HSE06 hybrid DFT gives the point defect Re_Al in alpha-alumina (R-3c) (in its lowest form at each charge) (remark: the supercell may bias an open shell's anisotropy; not checked against measurements) an algebraically smallest eigenvalue of Pij, the elastic dipole tensor, in the -1 charge state with EF at the valence-band edge (positive if the crystal expands) of 10.5 eV, an intermediate principal value of the elastic dipole tensor (positive = expansive) for charge state -1, Fermi level at the VBM of 19.1 eV and a highest principal component of the elastic dipole tensor, P_max (charge state -1, Fermi level at the valence band maximum, positive for expansion of the host) of 19.9 eV.